Computed values

B1 CdSe, Mn at the Cd position, on 1 of 16 sublattice sites by r²SCAN → N(E) within ~0.4 eV of E_F 0.188 states/eV per atom, degree of spin polarisation around E_F 27.80 %, net spin magnetic moment per cell 4.935 μ_B, largest atomic spin magnetic moment 4.434 μ_B
Pt4Cu3Al (space group C2/m), Au substituting for Pt, 1 in 16 by r²SCAN → N(E) within ~0.4 eV of E_F 0.381 states/eV per atom